First-principles data

Within r²SCAN, a (111) slab of L12 PtCu3 (remark: on (111), nearest to Pt) is found to have a r2SCAN E_act for H2S_ads dissociation of 0.27 eV and a r2SCAN TS energy for H2S dissociation relative to the gas-phase molecule and clean surface of -0.34 eV. A (010) slab of Mg5Pd6Si (Cmmm) was studied in r²SCAN (remark: on (010), S next to Mg, H to Pd), where its r2SCAN E_act for H2S_ads dissociation equals 0.13 eV and its r2SCAN TS energy for H2S dissociation relative to the gas-phase molecule and clean surface equals -0.22 eV. Within r²SCAN, a (001) slab of Mn3Pd6Pb (P4/mmm) (remark: on the Pd side of (001), next to Pd) is found to have a r2SCAN E_act for H2S_ads dissociation of 0.13 eV and a r2SCAN TS energy for H2S dissociation relative to the gas-phase molecule and clean surface of -0.41 eV. The (0001) surface of NiPtSn (P63/mmc) was studied in r²SCAN (remark: on the NiSn side of (0001), next to Ni), where its r2SCAN E_act for H2S_ads dissociation equals 0.43 eV and its r2SCAN TS energy for H2S dissociation relative to the gas-phase molecule and clean surface equals -0.01 eV. The (001) surface of Mn3Pd6Sn (C2/m) was studied in r²SCAN (remark: on (001), next to Pd), where its r2SCAN E_act for H2S_ads dissociation equals 0.35 eV, its r2SCAN TS energy for H2S dissociation relative to the gas-phase molecule and clean surface equals -0.01 eV and its DFT-r2SCAN energy of side-by-side H2S dissociation products equals -0.73 eV. A (001) slab of MnPd5Cd4 (P2/m) was studied in r²SCAN (remark: on the second side of (001), next to Pd), where its r2SCAN E_act for H2S_ads dissociation equals 0.35 eV and its r2SCAN TS energy for H2S dissociation relative to the gas-phase molecule and clean surface equals -0.03 eV. Within r²SCAN, the (001) surface of Mg5RhPd5Pb (Pmmm) (remark: on (001), next to Pd) is found to have a r2SCAN E_act for H2S_ads dissociation of 0.31 eV, a kinetic barrier to dissociative adsorption of H2S gas with the r2SCAN meta-GGA of 0.10 eV, a DFT-r2SCAN energy of side-by-side H2S dissociation products of -0.16 eV and a r2SCAN TS energy for H2S dissociation relative to the gas-phase molecule and clean surface of 0.1 eV. A (01-12) slab of keithconnite (Pd20Te7) was studied in r²SCAN (remark: on (01−12), next to Pd), where its r2SCAN E_act for H2S_ads dissociation equals 0.14 eV, its DFT-r2SCAN energy of side-by-side H2S dissociation products equals -1.00 eV and its r2SCAN TS energy for H2S dissociation relative to the gas-phase molecule and clean surface equals -0.72 eV. A (0001) slab of Pd4VMo7N6 (P-6m2) was studied in r²SCAN (remark: on the first side of (0001), next to Pd), where its r2SCAN E_act for H2S_ads dissociation equals 0.25 eV, its r2SCAN TS energy for H2S dissociation relative to the gas-phase molecule and clean surface equals -0.3 eV and its DFT-r2SCAN energy of side-by-side H2S dissociation products equals -1.14 eV. Within r²SCAN, the (111) surface of Mn7Pd9 (I4/mmm) (remark: on (111), S next to Mn, H to Pd) is found to have a r2SCAN E_act for H2S_ads dissociation of 0.15 eV and a r2SCAN TS energy for H2S dissociation relative to the gas-phase molecule and clean surface of -0.32 eV. A (11-20) slab of Co2NiSb3 (P6_3/mcm) was studied in r²SCAN (remark: on (11−20), nearest to Co), where its r2SCAN E_act for H2S_ads dissociation equals 0.38 eV and its r2SCAN TS energy for H2S dissociation relative to the gas-phase molecule and clean surface equals -0.22 eV. Within r²SCAN, a (100) slab of spinel LiTi2O4 (remark: on (100), S next to Li, H to O) is found to have a r2SCAN E_act for H2S_ads dissociation of 0.08 eV and a r2SCAN TS energy for H2S dissociation relative to the gas-phase molecule and clean surface of -0.47 eV.